formula; symmetry; functional; density [g/cm³]; energy above competing phases [meV/atom]; cohesive energy [eV/atom]
KHPOF5; P21; r2SCAN+rVV10; 2.22; 60; 4.19
KSb(BF4)F3; P3; PBE; 2.44; 34; 4.50